hexagonal YbPtIn (P-62m, hexagonal) by PBEsol → Hubbard-I f-to-conduction-band excitation energy 6.0 eV